PBEsol predicts that Ca substituting for Nb (12-fold site) in Nb5Se4 in I4/m (1 in 15) has a density of states within about 0.4 eV of the Fermi level of 0.583 states/eV per atom.
r2SCAN predicts that Cd(Ga) in orthorhombic Sn2GaAu2 in Cmc21, orthorhombic (sublattice concentration 1/6) has a density of states within about 0.4 eV of the Fermi level of 0.299 states/eV per atom.
r2SCAN+SOC gives tetragonal Al4Rh5Zr(101) in P4/mmm, tetragonal (8.7 Å slab) a density of states within about 0.2 eV of the Fermi level of 0.410 states/eV per atom.
HISS gives tetragonal AuZr8(100) in I4/mmm, tetragonal (4.8 Å slab) a calculated band gap of 0.0 eV.
HSE06 gives As substituting for Te in KAuTe in P63/mmc (1 in 8) a calculated gap between filled and empty levels of 0.000 eV.
PBEsol gives a neutral Si interstitial in Sc2SiS in Cmcm (32-atom cell, from the pure elements) a formation energy of 4.4 eV.
AM05 gives neutral Li(i) in trigonal RhRb2F6 in P-3m1, trigonal (calculated in a cell of 27 atoms) a net spin moment of the cell of 2 μB and a largest spin moment on one atom of 0.624 μB.
HSE06 gives a (110)-cut slab of ZnIrMg (ca. 9 Å thick) a calculated band gap of 0.0 eV.
vdW-DF predicts that a sheet of PbO in Pnma (4 layers) has an electron affinity of 2.5 eV.
LDA gives the (001) surface of Sc3Se2S in Immm (5.7 Å film) (remark: doubtful: it includes the strain energy of another functional's geometry) a surface energy of 1.0 J/m².
vdW-DF2 predicts that Sb(Si) in tetragonal Rh5Sc2B2Si in P4/mbm, tetragonal (sublattice concentration 1/4) (remark: doubtful: it includes the strain energy of another functional's geometry) has a substitution energy of 1.1 eV.
optB88-vdW predicts that trigonal Ca2BaP2(10-11) in P-3m1, trigonal (10.8 Å slab) (remark: doubtful: it includes the strain energy of another functional's geometry) has a surface energy of 0.6 J/m².
LDA gives rhombohedral Sn2CuZnO6 in R3, rhombohedral (remark: doubtful: it includes the strain energy of another functional's geometry) an energy of mixing from ZnSnO3 and CuSnO3 in the R-3 structure of 8.135 meV/atom.
SevenNet-0 (machine-learned potential) predicts that tetragonal Nb2TiZr2N5(110) in I4mm, tetragonal (6.6 Å slab) (remark: doubtful: the cell's symmetry or starting geometry may have kept it from a lower structure) has a surface energy of 1.0 J/m².
r2SCAN gives the (11-20) surface of Ir2Co5 in R-3m (3.9 Å film) (remark: doubtful: it includes the strain energy of another functional's geometry) a surface energy of 2.6 J/m².
r2SCAN+rVV10 gives Mn(Ta) (site 2 of 2) in hexagonal Zn3Ta in P63/mmc, hexagonal (sublattice concentration 1/12) a substitution energy of 0.5 eV.
HSE06 gives neutral V(Al) in orthorhombic AlCuPt2 in Pmmm, orthorhombic (supercell size: 32 atoms, reference: pure elements) (remark: doubtful: it includes the strain energy of another functional's geometry) a formation energy of 3.6 eV.
r2SCAN gives a neutral Ni-on-Ir antisite in CaIrNi in C2/m (36-atom cell, from the pure elements) a formation energy of 0.7 eV.
PET-OMat-S (machine-learned potential) gives neutral C(i) in trigonal Nb6C5N in P-31m, trigonal (supercell size: 36 atoms, reference: pure elements) a formation energy of 3.8 eV.
r2SCAN gives a neutral Se vacancy (site 1 of 2) in TiSn3S4Se4 in C2 (24-atom cell, from the pure elements) a formation energy of 1.1 eV.
PBEsol predicts that the (100) surface of Ti3MoGa2 in Cmmm (6.4 Å film) has a work function of 4.6 eV.
HSE06 gives orthorhombic ZrAgScSe4 in Imma, orthorhombic a calculated widest gap near the Fermi level of 0.983 eV and a calculated gap between filled and empty levels of 0.983 eV.
rev-vdW-DF2 predicts that neutral V(S) in rhombohedral YLaPS in R3m, rhombohedral (calculated in a cell of 52 atoms) has a density of states within about 0.4 eV of the Fermi level of 0.377 states/eV per atom.
Experimentally, GaTi2N (P63/mmc) has a = 3.004 Å (hexagonal) and a density of 5.75 g/cm³ (hexagonal, calculated from lattice parameters). r2SCAN gives hexagonal GaTi2N in P63/mmc, hexagonal a lattice constant a of 2.997 Å, a lattice constant c of 13.25 Å, a density of 5.781 g/cm³, a mean distance to the nearest neighbour of 2.252 Å and a shortest distance between two atoms of 2.080 Å.